Calculated properties

| Crystal | Space group | Functional | Remark | Formation energy [eV per atom] |
|---|---|---|---|---|
| TaW₂N₃ | P6₃mc | r2SCAN meta-GGA | - | -0.33 |
| Ba3PtAu2Sb3 | R32 | r2SCAN meta-GGA | - | -1.08 |
| CuGePTe | R3m | r2SCAN+D3(BJ)-ATM | - | -0.02 |
| TaNbV2C2 | P3m1 | DFT (PBEsol) | - | -0.52 |
| InAl₃P₂As₂ | Cm | DFT (PBEsol) | - | -0.42 |
| Ta3Nb3S4 | Amm2 | r2SCAN+rVV10+SOC | - | -0.85 |
| LaTi₂SnC | P4/mmm | HSE06 hybrid DFT | - | -0.40 |
| MgSn₄SeTe₄ | I4mm | r2SCAN meta-GGA | - | -0.41 |
| InSn | Pm3̄m | MACE-MPA-0 (machine-learned potential) | - | 0.04 |
| YMn₂Pb₂ | I4/mmm | DFT-LDA | not the ground state | 0.27 |
| Nb₅Cr | P4/mmm | HSE06 hybrid DFT | - | 0.20 |
| Ni₂CuTi | I4/mmm | SCAN | doubtful: it includes the strain energy of another functional's geometry | -0.38 |